DFT results

monoclinic BaSrSiSe4 (space group P2_1) | r2SCAN+rVV10 | ρ_calc 4.67 g cm⁻³ | cohesive energy per atom 4.51 eV/atom
Ta2GaC MAX phase | DFT (r2SCAN) | ρ_calc 13.00 g cm⁻³ | decomposition energy (negative if stable) -16 meV atom⁻¹ | cohesive energy per atom 7.17 eV/atom | Fermi-level density of states 0.38 per eV per atom; vs measured: density = 13.01 g/cm³ (X-ray diffraction)
rhombohedral YCl (space group R-3m) | r2SCAN+rVV10 | ρ_calc 3.74 g cm⁻³ | decomposition energy (negative if stable) 42 meV atom⁻¹ | cohesive energy per atom 4.65 eV/atom | Fermi-level density of states 0.57 per eV per atom
triclinic Li2Sr2MoN4 (space group P-1) | DFT-PBEsol | ρ_calc 3.58 g cm⁻³
cubic TmTl7 (space group Im-3m) | DFT (r2SCAN) | ρ_calc 11.72 g cm⁻³ | decomposition energy (negative if stable) 44 meV atom⁻¹ | Fermi-level density of states 0.33 per eV per atom
tetragonal HgPb5Bi2 (space group I4/mmm) | r2SCAN+rVV10 | ρ_calc 11.42 g cm⁻³ | cohesive energy per atom 2.62 eV/atom | Fermi-level density of states 0.467 per eV per atom
orthorhombic Rb3TaO4 (space group Pmmn) | DFT (r2SCAN) | ρ_calc 4.65 g cm⁻³ | decomposition energy (negative if stable) 9 meV atom⁻¹ | cohesive energy per atom 5.10 eV/atom
orthorhombic Pd2Sn | DFT (r2SCAN) | ρ_calc 10.91 g cm⁻³ | decomposition energy (negative if stable) -12 meV atom⁻¹ | cohesive energy per atom 4.35 eV/atom | Fermi-level density of states 0.36 per eV per atom; vs measured: density = 11.08 g/cm³ (paolovite, calculated from cell, X-ray)
orthorhombic MgGeO3 (space group Pmma) | DFT (r2SCAN) | ρ_calc 4.20 g cm⁻³ | cohesive energy per atom 5.09 eV/atom; vs measured: MgGeO3 (ilmenite, R-3): density = 4.97 g/cm³
rhombohedral Li4CuAs2 (space group R3m) | DFT (r2SCAN) | ρ_calc 3.80 g cm⁻³ | decomposition energy (negative if stable) 32 meV atom⁻¹ | cohesive energy per atom 2.90 eV/atom | Fermi-level density of states 0.29 per eV per atom
trigonal Zr2N2Se (space group P-3m1) | DFT (r2SCAN) | ρ_calc 6.26 g cm⁻³ | decomposition energy (negative if stable) 13 meV atom⁻¹ | cohesive energy per atom 6.58 eV/atom
tetragonal Li3Pd2Bi2 (space group P-4m2) | DFT (r2SCAN) | ρ_calc 8.16 g cm⁻³ | decomposition energy (negative if stable) 14 meV atom⁻¹ | cohesive energy per atom 3.00 eV/atom | Fermi-level density of states 0.38 per eV per atom
cubic La3Y (space group Pm-3m) | r2SCAN+rVV10 | ρ_calc 5.94 g cm⁻³ | decomposition energy (negative if stable) 26 meV atom⁻¹ | cohesive energy per atom 4.23 eV/atom | Fermi-level density of states 1.26 per eV per atom
trigonal YZn4Al4P8 (space group P-3m1) | DFT (r2SCAN) | ρ_calc 3.47 g cm⁻³ | cohesive energy per atom 3.69 eV/atom | Fermi-level density of states 0.142 per eV per atom
monoclinic Bi2ICl (space group C2/m) | r2SCAN+rVV10 | ρ_calc 6.81 g cm⁻³ | decomposition energy (negative if stable) 19 meV atom⁻¹ | cohesive energy per atom 2.50 eV/atom
Li2ZrTeO6 (space group R3) | DFT (r2SCAN) | ρ_calc 5.10 g cm⁻³ | decomposition energy (negative if stable) -2 meV atom⁻¹ | cohesive energy per atom 5.12 eV/atom